SbAsSe3 in Pnma
functional: r2SCAN+rVV10
enthalpy of formation: -0.20 eV per atom

NbO8Ti3 in P2/m, No. 10
functional: r2SCAN meta-GGA
rigidity modulus: 107 GPa
E: 276 GPa

ZrCuSiAs-type AsLaOZn, temperature: 300, mass of: Zn, mass: 54.9
functional: Boltzmann equation in r2SCAN, with Zn's mass set to 54.9
coherence fraction κC/(κP + κC) at 300 K from r2SCAN BTE calculations with one element's mass modified: 2.27 %
four-phonon scattering fraction for heat-carrying modes at 300 K from the Boltzmann transport equation with r2SCAN and an altered atomic mass for one element: 7.1 %
mean free path above which phonons carry half of the heat at 300 K (Boltzmann transport equation, r²SCAN, altered mass for one element): 21.0 nm
lattice thermal conductivity along the a axis at 300 K from the Boltzmann transport equation in r2SCAN with the atomic mass of one element changed: 8.28 W m-1 K-1
b-direction κph at 300 K from the Peierls–Boltzmann equation at the r²SCAN level, with one element assigned a different atomic mass: 8.28 W m-1 K-1
c-axis lattice thermal conductivity at 300 K from the Boltzmann transport equation in r2SCAN with the atomic mass of one element altered: 3.38 W m-1 K-1

Ge2Re in C2/m, No. 12, (10-1)-oriented surface
functional: r2SCAN meta-GGA
work function Φ: 4.76 eV

chalcopyrite CdSiAs2 in I-42d
functional: AMSET without the carriers' screening of phonons (r2SCAN's bands fitted to HSE06's, with spin-orbit coupling)
S (AMSET, ne = 10¹⁹ cm⁻³, T = 600 K): -161 μV/K
Fröhlich scattering rate for electrons in the pristine material at 600 K: 20.1 per ps
ratio of POP to total scattering rate for electrons in the pristine crystal at T = 600 K: 93 %

ordered Cd0.75Zn0.25O in Pmn2_1, No. 31
functional: r2SCAN meta-GGA
aa component of the lattice thermal conductivity tensor at 300 K (BTE with r2SCAN force constants): 6.54 W m-1 K-1
b-axis lattice thermal conductivity at 300 K from the Boltzmann transport equation with r2SCAN: 5.63 W m-1 K-1
κL along c at 300 K (r2SCAN-BTE): 8.20 W m-1 K-1
mean free path above which phonons carry half of the heat at 300 K (Boltzmann transport, r²SCAN): 27.2 nm
average lattice thermal conductivity κL at 300 K without isotope scattering (Boltzmann transport equation, r2SCAN): 6.98 W m-1 K-1
r2SCAN BTE 4ph share of heat-carrying phonon scattering at T = 300 K: 15.0 %

In3VO6 in Ia-3
functional: r2SCAN meta-GGA
maximum on-site magnetic moment: 1.55 μ_B
Js: 0.00 T

zinc-blende CdTe, temperature: 300
functional: HSE06 hybrid DFT
lattice thermal conductivity along the most conductive direction at 300 K from the Boltzmann transport equation with HSE06: 6.84 W m-1 K-1
isotopically pure mean κL at 300 K (HSE06, BTE): 6.97 W m-1 K-1
τ_4ph⁻¹/τ_tot⁻¹ for heat-carrying phonons at T = 300 K (HSE06, Boltzmann equation): 23.4 %
phonon MFP at 50% of cumulative κL at 300 K from the HSE06 Boltzmann transport equation: 184.6 nm
a-axis lattice thermal conductivity at 300 K (BTE, HSE06): 6.84 W m-1 K-1
BTE-calculated LTC along the b axis at 300 K using HSE06: 6.84 W m-1 K-1
experiment: thermal conductivity 0.0628 W/(cm K) (zincblende, approximate)